Calculated properties

clean Mo(110), band of the wag of CH2 bonded to C and Ru (the higher in wavenumber of 2 such; one mode per cell) at the reacting site after the step Ru(dmbd)(CO)3 → Ru(dmbd)(CO)2* + CO* (dmbd = 2,3-dimethylbutadiene), cell covering 1.1 square nanometres by rev-vdW-DF2 (remark: not checked against measurements; the product may have lower forms) → infrared intensity (per cell, field normal to the surface) 0.2 km/mol
short-circuited TiN(111)/Pca2_1-ZrO2(001)/TiN(111) heterostructure with each electrode terminated by its Ti plane, 8 cation planes thick, rock-salt TiN strained to fit the film, abrupt single-domain model, polarization counted from cubic fluorite, with 1/2 O added and 1/2 H added for each outermost cation at its top interface, polarized away from the top interface by TASK on r2SCAN+rVV10 geometries (remark: not checked against measurements; a band edge is near the Fermi level in r2SCAN+rVV10, so carriers may spill into the film; electrons in the film probably pin an interface's barrier; a band edge is near the Fermi level in r2SCAN+rVV10, so carriers may spill into the film in the reference capacitor; electrons in the film probably pin an interface's barrier in the reference capacitor) → shift of the top interface's electron barrier from the stoichiometric interface's -0.03 eV
amorphous oxide of Ga and Zn in the atomic ratio 2:1, O atom (neighbours Ga at 1.84 Å (which has 3 O), Zn at 1.88 Å (3 O), Zn at 1.97 Å (4 O); 2.92 Å from the defect) at an O vacancy holding one H (charge 0; as H on metal; the missing O was bonded to 3 Ga; nearest metals Ga at 2.2 Å, Ga at 2.3 Å, Ga at 2.4 Å, Ga at 2.7 Å and Zn at 3.0 Å) by LAK on r2SCAN geometries (remark: not checked against measurements; a learned potential made the glass; this form is never the stable one in HSE06) → isotropic ¹⁷O hyperfine coupling -66.0 MHz, principal ¹⁷O hyperfine value (smallest in size) -50.4 MHz, principal ¹⁷O hyperfine value (middle in size) -50.7 MHz, principal ¹⁷O hyperfine value (largest in size) -96.9 MHz
gas-phase ligand-exchange reaction ZrH2F2 + SiH4 → ZrH3F + SiH3F by PBE0-D3(BJ)//ωB97X-D3(BJ) (remark: not checked against measurements; the saddle lies below the separated products) → activation enthalpy at 298 K (from separated reactants, singlet path) 92.8 kJ/mol
hydroxylated α-Al2O3(0001) surface with 15.3 bridging OH groups per nm², band of the bend of OH bonded to two Al (the highest in wavenumber of 4 such; one mode per cell) at the reacting site after the step O-SiMe3* + ZnEt2 → O-ZnEt* + SiMe3Et (earlier: SiMe3(NMe2) binds at O-H and loses NMe2 as HNMe2), cell covering 1.4 square nanometres by rev-vdW-DF2 (remark: such values missed their lab check in r2SCAN+rVV10; the product may have lower forms) → harmonic wavenumber 974 cm-1
single Cu atom adsorbed on the Pt(111) surface at a biaxial tensile strain of 3% by transition-state theory on r2SCAN+rVV10 with PBEsol's prefactor (remark: not checked against measurements; the slab's magnetism may be an artefact) → rate per path of hopping in the easiest direction (25 °C) 8.5e+08 s⁻¹, rate per path of hopping in the easiest direction (100 °C) 4.3e+09 s⁻¹, rate per path of hopping in the easiest direction (250 °C) 2.7e+10 s⁻¹, rate per path of hopping in the easiest direction (400 °C) 7.6e+10 s⁻¹
β-Si3N4(0001) surface with 6.0 NH2 and 6.0 NH groups per nm², N atom (in C8H21N3Ta; bonded to 2 H and Ta) of the adsorbed product of the step N-Ta(NtBu)(NEt2)2* + NH3 → N-Ta(NtBu)(NH2)(NEt2)* + HNEt2 (earlier: Ta(NtBu)(NEt2)3 binds at N-H and loses NEt2 as HNEt2), adsorption density 0.67 nm⁻² by r2SCAN ΔSCF on r2SCAN+rVV10 geometries (remark: not checked against measurements; the product may have lower forms) → core-level N 1s binding-energy shift (relative to N bonded to 3 H in gaseous NH3) -3.00 eV, initial-state part of the N 1s shift (relative to N bonded to 3 H in gaseous NH3) -0.36 eV, final-state (screening) part of the N 1s shift (relative to N bonded to 3 H in gaseous NH3) -2.64 eV
PtAl2 [Fm-3m], Co on Pt's site by r2SCAN (remark: not checked against measurements) → solution energy (against bulk Co and bulk Pt) 2.37 eV
MgZnO2 (Pmc2₁) containing 6.6×10²⁰ cm⁻³ F dopants on O sites (F occupancy of 1.56% of the O sites), ordered alloy, periodic array of neutral dopants, site beside 2 Mg and 2 Zn, at the undoped r2SCAN lattice, site symmetry m, no spin-orbit coupling by TASK on r2SCAN geometries (remark: not checked against measurements; another form is close in energy, and other methods may prefer it) → Fermi level above the conduction band edge (undoped host with as many electrons in rigid bands) 0.687 eV, density of states at the Fermi level (undoped host with as many electrons in rigid bands) 1.6e+21 per eV per cm³
Si2CN4 [Aea2], Er on C's site by DD-RSH-CAM (remark: the carriers may be the host's own; this method missed its lab check on levels) → zero phonon line (hole capture at charge -1) 3.74 eV, relaxation energy (hole capture at charge -1) 1.26 eV, emission peak if radiative (hole capture at charge -1) 2.49 eV, emission width at 300 K (hole capture at charge -1) 0.75 eV
monoclinic O2Zr, C-Mg pair (C_{O}–Mg_{Zr}), charge 0, spin 1, on the O site with 3 Zr at a mean 2.09 Å, about C1 symmetry, nucleus: O with 3 Zr at 2.03 to 2.13 Å, 2.76 Å from the atom with the most spin by HSE06 (remark: the sign means little, as η is near 1) → quadrupole coupling eQVzz/h of ¹⁷O -0.70 MHz, field-gradient asymmetry η 0.92
aqueous acid attack by H3O⁺ on cluster-modeled low-k organosilicate (Si(OH)3-CH3) with hydrolytic Si-C bond rupture, dissociative route in 1 M etchant with 4 extra explicit solvent waters by DLPNO-CCSD(T)/CBS//B3LYP-D4 plus ωB97M-V/SMD solvation (remark: this method missed its lab check; in ωB97M-V/SMD it lies below a neighboring minimum, so is no barrier from that side; probably too high, as the hydronium must stay beside the bond) → Gibbs energy of the second transition state relative to the separated reactants (H transfer, 25 °C) 131.4 kJ/mol
amorphous In-Ga-Zn oxide (In:Ga:Zn = 1:1:4), O atom (bonded to 2 Ga and 2 Zn; 3.15 Å from the defect) at interstitial H (charge -1; as H on metal; nearest metals Zn at 1.8 Å, Ga at 1.8 Å, Zn at 2.2 Å, Zn at 2.5 Å and Zn at 2.7 Å) by HSE06 on r2SCAN geometries (remark: such values missed their lab check; a learned potential made the glass; usually not the lowest form at this charge) → quadrupole coupling C_Q of ¹⁷O 1.13 MHz
pristine p(2×2)-reconstructed Ge(100) with buckled dimers, surface Ge atom (bonded to 3 Ge, and to S of the adsorbate; 0.7 Å below the adsorbate-free surface's top heavy atom) beside intact adsorbed H2S, adsorption density 0.78 nm⁻² by r2SCAN on r2SCAN+rVV10 geometries → Bader charge of Ge (ground state) 0.13 e, Bader charge of Ge (with the core hole, counting its charge) -0.10 e
HfO4Zr [Pc, monoclinic], Y-vacancy pair (Y_{Hf}–V_{O}), ordered phase of the alloy, minimum-energy defect configuration at each q by DD-r2SCAN (remark: not checked against measurements) → lowest principal value of the elastic dipole (positive if it expands the crystal) (charge +1, Fermi level at the valence band top) 4.5 eV, middle principal value of the elastic dipole (positive if it expands the crystal) (charge +1, Fermi level at the valence band top) 7.2 eV, highest principal value of the elastic dipole (positive if it expands the crystal) (charge +1, Fermi level at the valence band top) 11.3 eV
non-crystalline In–Ga–Zn oxide with [In]:[Ga]:[Zn] = 1:1:2, O atom (neighbours In at 2.04 Å (which has 5 O), In at 2.12 Å (6 O), In at 2.23 Å (6 O), Zn at 2.25 Å (5 O); 3.05 Å from the defect) at an O vacancy (charge +2; the missing O was bonded to 2 In, 1 Ga and 1 Zn; nearest metals In at 2.3 Å, Zn at 2.5 Å, Ga at 2.8 Å, In at 2.8 Å and Ga at 3.0 Å), 1 eV line broadening, absolute energy scale set by the measured peak of ZnO by r2SCAN with half a core hole (remark: such values missed their lab check; a learned potential made the glass) → onset of the O K-edge absorption (where the cross-section reaches 0.25 Mb) 530.77 eV, centroid of the O K-edge absorption (over 528 to 548 eV) 538.36 eV, peak energy of the O K-edge absorption (1st of 3 peaks) 534.2 eV, peak energy of the O K-edge absorption (2nd of 3 peaks) 537.7 eV, peak energy of the O K-edge absorption (3rd of 3 peaks) 540.8 eV
a Ge dangling bond (backed by three Si) near the interface of SiO2 on relaxed Si0.75Ge0.25(001), 0.5 Å into the Si0.75Ge0.25 from interface 2, total charge 0, reaction: Ge• + H2O → Ge-OH + H by r2SCAN+rVV10 (remark: one path at one site in one model; the released atom ends up bonded, not free; not checked against measurements) → energy of the transition state relative to the neutral dangling bond alone and H2O in the gas 0.69 eV, energy of the final state relative to the neutral dangling bond alone and H2O in the gas 0.02 eV
CoSi [P213, cubic], free-standing [110] nanowire (d = 1.35 nm), 84 atoms per unit cell, composition Co42Si42, T = 300 K, transport along the wire axis by r2SCAN (remark: not checked against measurements; magnetic here, unlike the bulk, perhaps spuriously; very sensitive to the Fermi level) → ballistic conductance 0.907 G₀, ballistic conductance per cross-sectional area 0.0493 ×10¹⁵ S/m², ratio to the bulk's ballistic conductance per area 0.748, ratio to the bulk's conductivity (at the same constant relaxation time) 0.498, share of the ballistic conductance in the majority spin channel 92 %
amorphous In-Zn oxide (In:Zn = 1:2), Zn atom (bonded to 5 O at 2.01 to 2.26 Å), defect-free, quenched sample 7 by HSE06 on r2SCAN geometries (remark: such values missed their lab check; a learned potential made the glass) → quadrupole coupling C_Q of ⁶⁷Zn 15.9 MHz
the reactant complex of the gas-phase protolysis MoH2(EtCp)2 + CH3OH → MoH(CH3O)(EtCp)2 + H2, singlet by ωB97X-D3(BJ) → Mo-H distance (bond that the reaction breaks) 1.67 Å, Mo-H Mayer bond order (bond that the reaction breaks) 0.84, H-O distance (bond that the reaction breaks) 0.97 Å, H-O Mayer bond order (bond that the reaction breaks) 0.89, Mo-O distance (bond that the reaction forms) 3.79 Å, Mo-O Mayer bond order (bond that the reaction forms) 0.00
AlRu [Pm-3m, cubic], kink in the [1-11]-oriented step on the (110) surface, ideal (1×1) termination, via the high-index (6 5 -2) and (10 7 -2) faces with a kink every 8.6 and 12.0 Å and 8.0- and 8.9-Å-wide terraces, averaged over its four kinds of kink by PBEsol (remark: the same calculation in r2SCAN+rVV10 missed its lab check; not converged with the slab's thickness or the k-mesh; negative in at least one functional, perhaps from numerical error or the kinks' interaction; may include a rearrangement that the flat terrace's cell can't make) → kink formation energy 243 meV
bare rutile TiO2(110), ordered monolayer of the carboxylic acid C13H23F3O2 (R-COOH → RCOO* + H*, R = 12,12,12-trifluorododecyl, H* on a surface anion), 3.92 molecules per nm², 3 per cell by rev-vdW-DF2 (remark: not checked against measurements; sensitive to the slab's thickness; not every molecule is bonded to the surface; protons moved, so the layer isn't quite the equation's product) → reaction energy per molecule (from the uncoated surface and the gas, negative if favourable) -2.38 eV, reaction energy per area (from the uncoated surface and the gas, negative if favourable) -9.3 eV/nm²
zircon-type O4SiZr, Pt-for-Si substitution (Pt_{Si}) by r2SCAN → distance from the Pt atom to its nearest neighbour, O (charge +1) 1.85 Å, displacement of the Pt atom from the lattice site (charge +1) 0.03 Å, distance from the Pt atom to its nearest neighbour, O (charge 0) 1.88 Å, displacement of the Pt atom from the lattice site (charge 0) 0.06 Å, distance from the Pt atom to its nearest neighbour, O (charge -1) 1.93 Å, displacement of the Pt atom from the lattice site (charge -1) 0.00 Å
low-density amorphous InGaZnO4 (mass density 5.24 g/cm³) containing an H_i defect, N = 168 atoms, sample 2 by HSE06 (relaxed in HSE06) + transition-state theory with r2SCAN prefactors (remark: a learned potential made the glass; the activation energy is too high, to judge by measurements) → log10 of the defect's diffusivity in cm²/s (at 100 °C, Fermi level at the conduction band minimum, with trapping at charge -1) -14.7, log10 of the defect's diffusivity in cm²/s (at 200 °C, Fermi level at the conduction band minimum, with trapping at charge -1) -12.1, log10 of the defect's diffusivity in cm²/s (at 300 °C, Fermi level at the conduction band minimum, with trapping at charge -1) -10.5, log10 of the defect's diffusivity in cm²/s (at 400 °C, Fermi level at the conduction band minimum, with trapping at charge -1) -9.3
F-for-O substitution in amorphous In-Zn oxide with 2 In to every 1 Zn, on an O site originally bonded to Zn (1.87 Å), In (2.04 Å), Zn (2.05 Å) by r2SCAN (remark: a learned potential made the glass; not checked against measurements; one site in one model; a lower form exists) → Fermi level, counted upwards from the conduction band minimum, at which the ion takes two electrons and parts into a neutral O vacancy and a distant ion (charge +1) 0.95 eV
an antiparallel bilayer of HfS2 on GaS sliding from AbbA BaC to AbbA CbA stacking, sites lettered from the bottom, anions in capitals, strained to a common lattice by rev-vdW-DF2 (remark: not checked against measurements) → peak interlayer shear stress (out of AbbA CbA stacking) 411 MPa
C DB with three Si nearest neighbours near the interface of SiO2/4H-SiC, polar faces, 0.8 Å into the 4H-SiC from interface 2, the C face, (000-1), of 4H-SiC against SiO2, total charge +1, reaction: C-H → bare C + H in a nearby bond by HSE06 (remark: one path at one site in one model; this method missed its lab check) → energy of the transition state relative to the neutral passivated site alone and a hole at the valence edge of 4H-SiC 3.08 eV
amorphous HfO2 surface at a coverage of 6.7 OH per nm², surface Hf atom (bonded to 6 O, and to O of the adsorbate; 3.0 Å below the adsorbate-free surface's top heavy atom) beside the adsorbed product of the step O-H* + Ti(OiPr)4 → O-Ti(OiPr)3* + iPrOH, adsorption density 0.84 nm⁻² by PBEsol ΔSCF on r2SCAN+rVV10 geometries (remark: its lab check passed, but had no case like this; one small patch, and a learned potential made the glass; the product may have lower forms; less sure for a transition metal in a compound) → core-level Hf 4f7/2 binding-energy shift (relative to the substrate's own line) 0.40 eV
wurtzite-structure AlN with 8.33% of its cation sites occupied by Fe, cell and ions relaxed to zero stress, single Al44Fe4N48 SQS cell by LDA (remark: not checked against measurements) → lattice constant a 3.096 Å, lattice constant c 4.958 Å
amorphous In-Ga-Zn oxide (In:Ga:Zn = 2:1:1), O atom (bonded to 1 In and 2 Ga; 3.79 Å from the defect) at interstitial H (charge +1; as a hydroxyl; nearest metals Ga at 2.4 Å, Ga at 2.6 Å, Ga at 2.8 Å, In at 3.1 Å and Zn at 3.1 Å) by r2SCAN (remark: not checked against measurements; a learned potential made the glass; without the cell's charged background, about 0.2 eV higher per unit of positive charge; with the core hole its sign may differ) → initial-state O 1s binding-energy shift (relative to its element's mean in the defect-free film) 0.49 eV, initial-state O 1s binding-energy shift (relative to the same atom without the defect) 0.27 eV
amorphous Al2O3 on amorphous InGaZnO4, O atom (bonded to 3 Al at 1.81 to 1.98 Å; 4.8 Å from the defect's centre; 1.0 Å into the amorphous Al2O3 from the interface) at an O vacancy (charge 0; 2.0 Å into the amorphous Al2O3 from the interface) in a stack by r2SCAN ΔSCF on HSE06 geometries (remark: atoms' shifts narrowly missed their lab check; one small model of the interface; includes a wider rearrangement of the stack) → core-level O 1s binding-energy shift (relative to the mean line inside the amorphous Al2O3 without the defect) 0.58 eV
4H-CSi, Pt-for-Si substitution (Pt_{Si}), 4H polytype, charge +1, spin 1/2, on the hexagonal site of Si, about Cs symmetry, nucleus: C with 4 Si at 1.88 to 1.89 Å, 4.79 Å from the atom with the most spin by r2SCAN on HSE06 geometries (remark: in a test radical the isotropic part was over 25% off the all-electron value) → isotropic ¹³C hyperfine coupling a 12.4 MHz, axial ¹³C hyperfine coupling b (A∥ = a + 2b) 2.45 MHz